Calculated properties

Zr12PtC8Bi8 (#166), (0001)-oriented surface, another termination by r2SCAN → surface energy 0.38 J/m2
Sr3Cd2As2Se2 (#58), (100)-oriented surface by r2SCAN+rVV10 → ionization energy 3.84 eV
Ni4TlPb4Bi8 (#6) by r2SCAN → bulk modulus 18 GPa
RbAlGeO4 (#159) by HSE06 → calculated least direct gap 5.69 eV
Ba4Be4Ge19 (#217), (100)-oriented surface by r2SCAN → ionization energy 3.78 eV
RbZr2N3 (#139) by r2SCANh → energy of formation -1.51 eV/atom
Li2PdAl (F-43m) by r2SCAN → energy of formation -0.51 eV/atom
Sc7Ti22TaW3N33 (#1), (001)-oriented surface by r2SCAN → surface energy 2.05 J/m2
Na3(CO3)F (#167) by G0W0@r2SCAN → calculated band gap by G0W0 8.71 eV
CaHf3N4 (#221) by r2SCAN+rVV10 → density 11.02 g/cm³, energy above competing phases 90 meV/atom, cohesive energy 7.09 eV/atom, states at Fermi level 0.18 per eV per atom
K2Ir2Pt2GaAs3 (#5) by r2SCAN → energy of formation -0.50 eV/atom
Lu21In6HfN28 (#148) by r2SCAN → density 11.18 g/cm³, cohesive energy 5.99 eV/atom, states at Fermi level 0.07 per eV per atom
Ca4Ga2As2S3 (#166) by r2SCAN → energy of formation -1.69 eV/atom
Sr2YSc2O6 (#139) by r2SCAN → shear modulus 68 GPa, Young's modulus 174 GPa
Sr2Ta2O7 (strontium pyrotantalate) (#36) by DD-r2SCANH with spin-orbit coupling → excess of the least direct gap over the band gap by DD-r2SCANH 0.00 eV
Cu2V2O7 (copper pyrovanadate) (#43), (100)-oriented surface by r2SCAN → surface energy 0.52 J/m2